DFT results

Calculations on the 180° domain wall on (10-10) in wurtzite Al0.583Y0.417N (the zigzag inversion boundary IDB*, one random arrangement of 216 sites) with HSE06 on r2SCAN+rVV10 geometries (remark: not checked against measurements; the walls aren't all flat) yield a DW energy of 87 mJ/m² and an average domain wall migration barrier per unit area for a one-step advance of a flat wall of 246 mJ/m². With ωB97M-V//ωB97X-D3(BJ), we obtain for the gas-phase dissociation InMeI2⁺ → InMeI⁺ + I (remark: not checked against measurements) a ΔE_diss(0 K) of 0.60 eV. Calculations on Ta(CH3)3Cl adsorbed on the (10-12) facet of TaSi2 with Si as the terminating layer with rev-vdW-DF2 (remark: some starts fell apart, so it may be short-lived) yield a r(C–H) within the adsorbate of 1.15 Å and a r(Ta–Cl) within the adsorbate of 2.92 Å. Calculations on Sr on Hf's site in HfO2 in Pca21 with r2SCAN with HSE06 band edges + a polaron self-interaction correction yield a zero-phonon line for electron capture in charge state -1 of 4.77 eV, a structural relaxation energy after a defect of charge -1 captures an electron of 1.37 eV, an average vibrational quantum for electron capture by a centre of charge -1 of 65 meV, a Huang–Rhys factor (lower bound) for electron capture in the -1 charge state of 21.0, a classical electron capture barrier ΔEb (initial charge -1) of 2.10 eV and an emission FWHM at 300 K for electron capture in charge state -1 of 0.76 eV. Calculations on the gas-phase dissociation Al(iBu)Cl2⁺ → AlCl2⁺ + iBu with ωB97M-V//ωB97X-D3(BJ) (remark: not checked against measurements) yield a ΔE_diss(0 K) of 1.98 eV. With r2SCAN+rVV10, we obtain for a surface Ru atom (bonded to 9 Ru, and to Cl of the adsorbate; level with the adsorbate-free surface's top heavy atom; one of 2 alike) beside the adsorbed product of the step BCl3 → BCl2* + Cl* on bare Ru(0001) (coverage 0.99 per nm²) (remark: the product may have lower forms) a Ru-Ru bond length (min) of 2.58 Å, a maximum bond distance r_max(Ru–Ru) of 2.73 Å and a Ru–Cl(ads) bond length of 2.47 Å. With HISS, we obtain for O at an interstitial site in low-density amorphous InGaZnO4, ρ = 5.53 g cm⁻³ (at a site where it rests at charge 0 as a peroxide ion, with O bonded to Zn at 2.09 Å, In at 2.12 Å, and O bonded to Zn at 2.14 Å, In at 2.15 Å) (remark: a learned potential made the glass; not checked against measurements, and a related check on crystals missed; one site in one model) a (-2/0) charge transition level below the CBM of 1.91 eV and a (-2/0) charge transition level above the VBM of 1.51 eV. Calculations on In-doped Pbcn HfO2 (18.8 cat.% In) with compensating O vacancies on 4.69% of O sites (stress-free, one quasi-random Hf26In6O61 cell) with r2SCAN+rVV10 (remark: not checked against measurements) yield a minimum pseudocubic lattice parameter of 4.962 Å, an intermediate-length cell edge in the pseudocubic setting of 5.217 Å and a longest pseudocubic axis of 5.630 Å.